DFT results

With LDA (VWN), we obtain for the (11-20) surface of L11 NiCu (R-3m) (7.4 Å film) (remark: doubtful) a magnetic moment per atom of 0.18 μB/atom. Calculations on Bi substituting for Ge in GeSi5 (C2/m) (1 in 6) with PET-MAD-S 1.6 (machine-learned potential) yield a substitution energy E_sub of 1.36 eV. With rev-vdW-DF2, we obtain for Vac_Fe⁰ in CdI2-type FeI2 (24-atom cell, I-rich) a formation energy of -1.17 eV. With PBE, we obtain for AuLiSn (P63/mmc, #194) a DOS near EF (about ±0.2 eV) of 0.279 states/eV per atom. With PBEsol, we obtain for SrHfNi2Sb2 (R3m) a lattice parameter a of 4.322 Å and a unit-cell edge length c of 23.81 Å. Calculations on CdHgS2(11-20) (P3m1, #156) (6.3 Å film) with HSE06@PBE yield a computed lowest direct bandgap of 2.481 eV. Calculations on Vac_Sn⁰ in C6Si5Sn (P3m1, #156) (48-atom cell, from the pure elements) with MACE-MPA-0+D3(BJ) (machine-learned potential) yield a formation energy of 2.59 eV. With LDA, we obtain for NbSn6V5Y (Cmm2, #35) a DOS near EF (about ±0.4 eV) of 0.661 states/eV per atom. With r2SCAN+rVV10, we obtain for CTi (P63/mmc, #194) a DOS near EF (about ±0.4 eV) of 0.120 states/eV per atom. With r2SCAN+D3(BJ), we obtain for zinc blende BP(110) (F-43m, #216) (6.4 Å film) (remark: doubtful: it includes the strain energy of another functional's geometry) an E_surf of 2.32 J m⁻². Calculations on AuPtSn8(010) (C222, #21) (11.8 Å film) with PBE yield a workfunction of 4.02 eV. Calculations on Vac_Si⁰ in O6Si2Ti (C222, #21) (36-atom cell, from the pure elements) with SevenNet-l3i5+D3(BJ) (machine-learned potential) yield a formation energy of 13.12 eV.